free pair of neutral beryllium and potassium atoms, lowest electronic state found, relative to the separate atoms by scalar-relativistic r2SCAN (remark: not checked against measurements) -> two-body interaction energy at 0.3 Å separation 834.4 eV, two-body interaction energy at 0.35 Å separation 583.5 eV, two-body interaction energy at 0.4 Å separation 420.2 eV, two-body interaction energy at 0.45 Å separation 311.9 eV, two-body interaction energy at 0.5 Å separation 238.7 eV, two-body interaction energy at 0.6 Å separation 151.4 eV